First-principles data

DFT-PBEsol predicts that the (001) twin boundary of monoclinic ZrO2 (remark: from thin grains and few k-points, so it can be tenths of an eV off; may depend on the cell's size) has a theoretical band gap of 3.90 eV.
DFT (LDA) predicts that magnesium-doped wurtzite ZnO (50% of cation sites) ((0001) film at 0% biaxial strain, one quasi-random Zn24Mg24O48 cell) (remark: not checked against measurements) has a c-axis longitudinal speed of sound under open-circuit conditions of 7.08 km/s.
B3LYP-D4/C-PCM gives the third transition state in the aqueous cleavage of the Si-F bond of Si(OH)3-F by water (helped by NH4⁺) (3 further explicit waters, etchant at 1 mol/L, associative path; at this point: Si-F breaks and 2 H transfers) a Si(central)–F(leaving) bond length of 2.154 Å and an unsigned wavenumber of the imaginary mode of 177 cm-1.
DFT (r2SCAN) predicts that rs-GaN with 12.5 cation% Li and 12.5 cation% Nb (stress-free, one quasi-random Ga36Li6Nb6N48 cell) (remark: the same calculation in r2SCAN+rVV10 missed its lab check) has a relative energy (wurtzite phase = 0) of 440.3 meV per formula unit.
DFT (r2SCAN) gives tetragonal (P42/nmc) ZrO2 with Al on 6.25% of the cation sites and V on 6.25% of the cation sites (stress-free, one quasi-random Zr28Al2V2O64 cell) (remark: the same calculation in r2SCAN+rVV10 missed its lab check; the tetragonal cell is distorted, and is tetragonal only on average) a mean static relative permittivity at constant strain of 32.0, a smallest principal value of ε_r^S (static) of 20.1, an intermediate principal value of the clamped static dielectric tensor of 36.3 and a largest principal static dielectric constant at fixed strain of 39.5.
DFT (r2SCAN) gives a Zn atom (bonded to 4 O at 1.92 to 1.97 Å) in amorphous oxide with a metal composition of In:Ga:Zn = 1:1:4 (defect-free, quenched sample 2) (remark: such values missed their lab check; a learned potential made the glass) a C_Q(⁶⁷Zn) of -14.6 MHz and a quadrupolar asymmetry parameter η_Q of 0.63.
r²SCAN+rVV10//rev-vdW-DF2 predicts that the reaction SiH3N(C(CH3)(NCH3))(CH3)* → Me-amd* + SiH3* on Ru/Si-terminated CsCl-type RuSi(110) (Me-amd: N,N'-dimethylacetamidinate) (remark: the same calculation in rev-vdW-DF2 missed its lab check; it probably has a faster way to split) has an activation barrier relative to the adsorbed reactant of 0.71 eV and a transition-state energy relative to the gas-phase reactant of -1.79 eV.
RPBE//r²SCAN+rVV10 predicts that the etch step CH3Cl(g) → CH3 (on 1 O) + Cl (on 1 Ti) (CH3Cl breaking its C-Cl bond) on bare tetragonal SrTiO3(001), TiO2-ended (1.21 nm² cell) (remark: not checked against measurements) has an E_ads of the reactant prior to reaction (more negative = stronger binding) of -0.01 eV and an energy of the product relative to the separated reactants of -0.62 eV.
HSE06 + a hydrogenic model with r²SCAN's band mass predicts that N on O's site in alpha-SnO (P4/nmm) (remark: an unsure finite-size correction; this method missed its lab check) has a (0/1−) charge transition level above the VBM of 0.11 eV and a (0/1−) charge transition level below the CBM of 0.23 eV.
r²SCAN-D4/SMD//B3LYP-D4 with no outer waters predicts that the aqueous conversion of [Sc(H2PO4)(H2O)5]²⁺ (octahedral, singlet, ligand bound by 1 phosphoryl O, protonated at phosphoryl O ×2) to [Sc(H2PO4)(H2O)7]²⁺ (dodecahedral, singlet, ligand bound by 1 phosphoryl O, protonated at phosphoryl O ×2) (balanced by liquid water; ligand, in any protonation state: phosphate) (remark: not checked against measurements) has a change in standard Gibbs free energy at 25 °C of 15.4 kJ/mol.
r²SCAN on r²SCAN+rVV10 geometries predicts that a surface O atom (bonded to 3 Al, and to Ga of the adsorbate; 0.1 Å above the adsorbate-free surface's top heavy atom; one of 2 alike) beside reacted GaEt3 (split into C4H10Ga (on Al and O) and C2H5 (on Al)) on bare (0001) surface of α-Al2O3 (coverage 0.73 per nm²) (remark: other products may be lower) has a ground-state Bader charge of O of -1.55 e and an O Bader charge (core-hole state, incl. hole charge) of -0.92 e.
r²SCAN+rVV10 predicts that the reaction AlMe2(OiPr) → AlMe(OiPr)* + Me* (AlMe2(OiPr) = isopropoxodimethylaluminium) on bare Cu(111) (0.88 nm² cell) (remark: this method missed its lab check on barriers) has a reaction barrier from the adsorbed state of 0.32 eV and a transition-state energy relative to the separated reactants of -1.24 eV.